{"compound": "clean TiN(100) vs. a-SiO2 with 4.1 OH/nm²", "system": "initial uptake of (cyclopentadienyl)trimethoxohafnium with no inhibitor, p_precursor = 10 Pa", "method": "transition-state theory on rev-vdW-DF2//r²SCAN+rVV10 (no better than guessing on published processes)", "remark": "this method missed its lab check on sticking probabilities; first steps on ideal surfaces, not a film's selectivity; one patch of a glass that a learned potential made; the limits are for a further step that takes 1 s or no time; the slab has a lower form; this approach missed its lab check on selectivity; uptake on TiN(100) may be too high", "log₁₀ of uptake rate on TiN(100) over SiO2 (lower limit, 350 °C)": -3.0, "upper limit of the base-10 logarithm of the uptake rate on TiN(100) relative to SiO2 at 350 °C": 1.6}